First-principles data

r2SCAN gives the Nb_W defect in alpha-tungsten(VI) oxide (P4/ncc) (1 in 8) (remark: doubtful: it includes the strain energy of another functional's geometry) an energy of substitution of 1.02 eV.

PET-OMat-S (machine-learned potential) predicts that the Hg_Ga defect in gallium(III) arsenide (1 in 16) has an energy of substitution of 1.28 eV.

MACE-MPA-0 (machine-learned potential) predicts that the N_O defect in SnZrBa₂O₆ (Fm3̄m) (1 in 24) has an energy of substitution of 4.79 eV.

PBE gives Se substituting for P in In4PAs2Sb (P3m1) (1 in 4) (remark: doubtful: it includes the strain energy of another functional's geometry) an energy of substitution of -0.30 eV.

LDA gives Ag substituting for Pb in PbF2 (Fm-3m) (1 in 8) (remark: doubtful: it includes the strain energy of another functional's geometry) an energy of substitution of 4.65 eV.

revTPSS gives the Bi_W defect in MoWS₂Te₂ (P3m1) (1 in 4) (remark: doubtful: it includes the strain energy of another functional's geometry) an energy of substitution of 3.80 eV.

r²SCAN+rVV10 predicts that the Si_Sn defect in ilmenite magnesium metastannate (1 in 8) (remark: doubtful: it includes the strain energy of another functional's geometry) has an energy of substitution of -2.33 eV.

r²SCAN+rVV10 predicts that S substituting for Br in RbSn2AsBr2 (P-6m2) (1 in 8) (remark: doubtful) has an energy of substitution of 0.86 eV.

PBEsol gives the Ga_Cd defect (site 3 of 6) in Cd₂SSe (P3m1) (1 in 18) an energy of substitution of 0.73 eV.

PET-MAD-S 1.6 (machine-learned potential) gives the B_C defect in Si₂CGe (P3m1) (1 in 9) an energy of substitution of -1.11 eV.

LDA predicts that the Sn_In defect (site 2 of 2) in AlGa₂In₂Sb₅ (Cm) (1 in 6) (remark: doubtful: it includes the strain energy of another functional's geometry) has an energy of substitution of 0.77 eV.

PBE+D3(BJ) gives the P_Se defect in MoSeTe (P6̄m2) (1 in 8) an energy of substitution of 0.95 eV.

PBEsol predicts that the I_Se defect (site 1 of 3) in ZrHf₂Se₆ (P3̄m1) (1 in 24) (remark: doubtful: it includes the strain energy of another functional's geometry) has an energy of substitution of 0.35 eV.

vdW-DF2 gives the N_O defect (6-fold site) in Nb₂SrBa₃O₉ (P3̄m1) (1 in 18) (remark: doubtful: it includes the strain energy of another functional's geometry) an energy of substitution of 4.86 eV.

PBEsol predicts that the Ti_Bi defect in Al₂BiLaO₆ (R32) (1 in 4) has an energy of substitution of -1.73 eV.

r2SCAN gives the Sn_Ga defect in Al₄GaN₅ (R3m) (1 in 4) (remark: doubtful: it includes the strain energy of another functional's geometry) an energy of substitution of 3.88 eV.

WC predicts that Co substituting for Si (next to 2 C) in Si3C (P-4m2) (1 in 24) (remark: doubtful: it includes the strain energy of another functional's geometry) has an energy of substitution of -0.75 eV.

PBE gives the Ni_Pd defect in Pd₂GdP₂ (I4/mmm) (1 in 10) an energy of substitution of 0.01 eV.

PBEsol gives the Ag_Mn defect in MnN₂O₆ (Pa3̄) (1 in 4) (remark: doubtful) an energy of substitution of 2.32 eV.

PET-OMat-S (machine-learned potential) gives B substituting for C (site 1 of 2) in graphite (C) (P63/mmc) (1 in 36) (remark: doubtful: it includes the strain energy of another functional's geometry) an energy of substitution of 0.87 eV.

rev-vdW-DF2 gives Cr substituting for W in TaWS3Te (P3m1) (1 in 4) (remark: doubtful) an energy of substitution of 0.26 eV.

PBE+D3(BJ) gives the Br_Se defect (site 3 of 4) in TiHf₃Se₈ (P2/m) (1 in 16) an energy of substitution of -0.37 eV.

PBE predicts that the Hg_Cd defect in CdSr₃F₈ (Pm3̄m) (1 in 4) (remark: doubtful) has an energy of substitution of 2.03 eV.

PBEsol predicts that the N_C defect in Mg₂Ag₂CO (R3m) (under -0.8% of biaxial strain in the (0001) plane (on the ordered crystal's own axes), 1 in 4) has an energy of substitution of -2.87 eV.

PET-OMat-S (machine-learned potential) predicts that the P_Se defect in VWS₂Se₂ (P6̄m2) (1 in 8) (remark: doubtful: it includes the strain energy of another functional's geometry) has an energy of substitution of 1.22 eV.

r2SCAN predicts that the Bi_Te defect in rock-salt lead(II) telluride (1 in 16) (remark: doubtful) has an energy of substitution of 1.61 eV.

rev-vdW-DF2 gives the S_N defect (site 1 of 2) in boron nitride (P6̄m2) (1 in 18) an energy of substitution of 6.73 eV.

LDA gives Ta substituting for Hf in HfNbSnS6 (P3m1) (1 in 4) (remark: doubtful: it includes the strain energy of another functional's geometry) an energy of substitution of 1.68 eV.

SevenNet-0 (machine-learned potential) gives the B_C defect (site 1 of 2) in Ta₆C₂N (P312) (1 in 6) an energy of substitution of 0.30 eV.

PET-OMat-S (machine-learned potential) gives In substituting for Si in SiGe (P3m1) (1 in 18) an energy of substitution of 0.76 eV.

LDA gives the Sn_Nb defect (14-fold site) in Mo₄Nb₂Ti (Cm) (1 in 8) (remark: doubtful: it includes the strain energy of another functional's geometry) an energy of substitution of -0.18 eV.

optB88-vdW predicts that the P_C defect in MoNbCN (P3m1) (1 in 9) (remark: doubtful: it includes the strain energy of another functional's geometry) has an energy of substitution of 0.58 eV.